Calculated properties

At the r2SCAN on r2SCAN+rVV10 geometries level, the reaction C=C + NH3 → C(NH2)-CH of one molecule with one C=C bond in hydrogenated amorphous carbon (a-C:H, 36 at.% H, C96H54 cell) (at one 1.35 Å bond picked as typical, with the attacked C bonded to 3 C, and the double bond's other C to 1 H and 2 C at angles of 120° and 124° to the bond) (remark: the same calculation in r2SCAN+rVV10 missed its lab check on reaction energies; the glass is a bond-switching model) shows an overall reaction energy from the free gas molecule and guest-free glass to the product (negative if downhill) of 1.03 eV. According to HSE06 on r2SCAN geometries, an In atom (bonded to 6 O; 3.96 Å from the defect) at an O vacancy with two H 2.1 and 4.1 Å away (charge +2; as one H on metal and a hydroxyl; the missing O was bonded to 1 In and 2 Ga; the metals nearest to the vacant site are Ga at 2.4 Å, In at 2.5 Å, Ga at 2.6 Å, In at 3.2 Å and In at 3.3 Å) in non-crystalline In–Ga–Zn oxide with [In]:[Ga]:[Zn] = 3:2:1 (remark: such values missed their lab check, which had only other elements; a learned potential made the glass) has a quadrupole coupling constant C_Q of ¹¹⁵In of 140 MHz. At the level of a mean-field microkinetic model on r2SCAN+rVV10//rev-vdW-DF2 (worse than guessing on published processes), thermal ALD of MoSi2 on Si-terminated hexagonal MoSi2(10-11) from Mo((CH3)3CN)2(N(CH3)2)2, then SiH3CH3 (doses: 10 Pa for 2 s then 100 Pa for 10 s, with 5 s purges) (remark: this model missed its lab check; growth from the precursor alone may be false; the model has no sink for the precursor's carbon, so any that stays limits growth; saturation is unsure, as dense layers rebuild the surface; no growth of MoSi2, with solid Si3N4 favoured; that may be false, as this functional puts deposition too far uphill) shows a net areal density of Mo atoms added per cycle at 100 °C of 0.00 atoms/nm² and a net areal density of Si atoms added per cycle at 100 °C of 0.00 atoms/nm². At the RPBE level, the (11-21)[1-100] symmetric tilt grain boundary in hcp Ti (pulled along its normal at 0 K with the lateral lattice held, 36-site bicrystal 5.1 Å across at its narrowest with boundaries 13 Å apart, 450 eV cutoff, strain counted from the clean bicrystal's length, tension positive) (remark: a lower structure of the boundary may exist; the cell's two boundaries interact) shows a tensile stress at 0% strain of -0.1 GPa, a tensile stress at 3% strain of 4.1 GPa, a tensile stress at 6% strain of 7.4 GPa, a tensile stress at 9% strain of 10.0 GPa, a tensile stress at 12% strain of 11.9 GPa and a tensile stress at 15% strain of 13.4 GPa. At the HSE06-D3(BJ)//r2SCAN+rVV10 level, the reaction PH3(g) → PH2* + H* (dissociative adsorption; PH2 goes to the Al atom and H to the N atom) at two top atoms that face each other across a trough (bare Al and bare N) on clean AlN(10-10) surface (lateral cell size 1.23 nm²) (remark: its k-points omit Γ, so the gap may be too wide) shows a calculated thin-slab band gap including surface states before the reaction of 4.16 eV, a slab HOMO energy vs. vacuum before reaction of -6.33 eV, an E_LUMO − E_vac of the slab before reaction of -2.16 eV, a calculated E_gap (thin slab, incl. surface states, TS) of 3.84 eV and a calculated HOMO–LUMO gap of the thin slab with adsorbed reaction products (including surface states) of 3.28 eV. According to transition-state theory with Eckart tunneling on r2SCAN-D4//ωB97X-D3(BJ), the gas-phase abstraction reaction Al(CH3CH(CH3)O)(CH3)2 + CF3 → Al(CH3C(CH3)O)(CH3)2 + CHF3 has a log10(k_∞/cm³ molecule⁻¹ s⁻¹) at 100 °C of -13.9, a log10(k_∞/cm³ molecule⁻¹ s⁻¹) at 200 °C of -14.2, a log10(k_∞/cm³ molecule⁻¹ s⁻¹) at 300 °C of -14.3 and a log10(k_∞/cm³ molecule⁻¹ s⁻¹) at 400 °C of -14.3. According to PBEsol on HSE06 geometries, Ag replacing Zn complexed with a vacant Zn site in B4 ZnO (charge +1, spin 1, about C1 symmetry, nucleus: O with 1 Ag at 1.89 Å and 2 Zn at 1.92 to 1.93 Å, 3.67 Å from the atom with the most spin) (remark: the ground state is unsure) has an isotropic ¹⁷O HFCC of -0.19 MHz, an A_dip(¹⁷O) (A∥ = A_iso + 2A_dip) of -0.28 MHz, a quadrupolar coupling constant χ of oxygen-17 of -8.36 MHz and a spin-up minus spin-down electron count in the atom's Voronoi cell of 0.013 electrons. According to HSE06 ΔSCF on r2SCAN+rVV10 geometries, a Ta atom (bonded to 5 F and H) of intact adsorbed TaF5 on hydrogen-terminated silicon (111) with one hydrogen atom on each outermost silicon atom (adsorbate coverage of 0.87 per nm²) (remark: its lab check passed, but had no case like this; its calibration, in a metal, may not carry over; less sure, as electrons probably drifted into a level that the hole pulls down; less sure for a transition metal in a compound) has a Ta 4f7/2 binding energy (referenced to the vacuum level of the adsorbate-free surface, calibrated to one measured line) of 33.49 eV.